We ran PBE+D3(BJ) on BiSbSeTe2 (R3m) and found that its lattice constant a is 4.247 Å and its lattice parameter c is 29.23 Å.